Simulation summary

formula; space group; functional; imaginary part of the interband dielectric function at 0.5 eV; imaginary part of the interband dielectric function at 0.75 eV; imaginary part of the interband dielectric function at 1 eV; imaginary part of the interband dielectric function at 1.25 eV; imaginary part of the interband dielectric function at 1.5 eV; imaginary part of the interband dielectric function at 2 eV
BiPt2Pd4; C2/m; r²SCAN; 114; 95; 66; 39; 30; 21